At the HSEsol level, HoAgTe2 (P-421m) shows a cell volume per atom of 28.2 Å³/atom. According to GGA-PBEsol, orthorhombic Nd3Rh2Ge2 (Pbcm, #57) has a f → unoccupied band transition energy within Hubbard-I of 4.6 eV. According to r2SCAN+rVV10, AgIn3As2Te2 (P-4m2) has a bulk modulus B of 52 GPa. According to an optimally tuned hybrid (PBE-based, with a spin-orbit correction), monoclinic CaAuO2 (C2/m, #12) has an offset of the lowest direct gap above the band gap, calculated with the optimally tuned hybrid of 0.13 eV. At the Meep, on r2SCAN with the gap of HSE06 level, monoclinic Zn2Sn2Sb3As (C2, #5) (gap: HSE06, wavelength: 365, period: 100, width: 30, height: 220) shows a wire-grid PER at 365 nm of 61.1 dB and a WGP transmittance at 365 nm of 49 %. According to HSE, rhombohedral CdSnO3 has a calculated minimum direct band gap of 2.87 eV. When CdSnO3 (R-3) is measured, the band gap is 3.07 eV (ilmenite). According to r²SCAN, SrWN3 (P21/c) has a bulk modulus B of 80 GPa. According to HSE, rhombohedral Zn2GeO4 (R-3, #148) has a calculated minimum direct band gap of 4.05 eV, a calculated band gap with SOC of 4.04 eV, a volumetric mass density of 4.72 g/cm^3 and an energy relative to the most stable decomposition products of -47 meV per atom. As measured, Zn2GeO4 (R-3) has a band gap of 4.68 eV, a band gap of 4.6 eV (willemite) and a density of 4.823 g/cm³ (R-3). At the rev-vdW-DF2 level, Cs2AgSbCl6 double perovskite shows a ΔE_f of -1.46 eV/atom. At the r2SCAN+rVV10 level, Sc2GeSe4 (C2/m) shows a bulk modulus B of 54 GPa. According to r²SCAN, tetragonal Ni6AlGe (P4/mmm, #123) has a ΔE_f of -0.34 eV/atom. According to r²SCAN, tetragonal MgHgZn2Se4 (I-42m, #121) has a r2SCAN Boltzmann-transport lattice thermal conductivity κ_l along the best-conducting direction at room temperature of 2.85 W m-1 K-1.